First-principles data

ScAuPb (space group F-43m) by WC (remark: doubtful: the gap is so narrow that the bands may be crossed or inverted) → calculated band gap 0.1 eV
trigonal RuW4Ta (space group P-3m1) by WC → calculated band gap 0.0 eV
rhombohedral ZnHg3MgTe5 (space group R3m), +1.2% axial strain in the [11-20] direction by DFT (r2SCAN) → lattice constant a 4.568 Å, lattice constant c 55.79 Å, density 6.514 g/cm³, mean distance to the nearest neighbour 2.775 Å, shortest distance from Hg to its first shell of neighbours 2.825 Å, longest distance from Hg to its first shell of neighbours 2.850 Å
tetragonal Al3NiRh2 (space group P4/mmm) by mBEEF → volume 13 Å³/atom
tetragonal FeLaBaO4 (space group I4mm) by MACE-MPA-0 (machine-learned potential) → lowest optical phonon at the zone centre (negative if imaginary) 64.09 cm⁻¹
monoclinic Zn5S2SeTe2 (space group Cm) by DFT (PBEsol) → shear modulus (Hill average) 28.57 GPa, Young's modulus (Hill average) 74.31 GPa, Poisson's ratio (Hill average) 0.300, longitudinal speed of sound in a polycrystal 4.377 km/s, transverse speed of sound in a polycrystal 2.338 km/s
tetragonal PtSr2H4 (space group I4/mmm) by hybrid DFT (HSE06) → calculated smallest direct gap 1.876 eV
tetragonal Ru3Ti2Ta (space group P4/mmm) by DFT (r2SCAN) → lattice constant a 3.092 Å, lattice constant c 9.305 Å, density 10.82 g/cm³, mean distance to the nearest neighbour 2.672 Å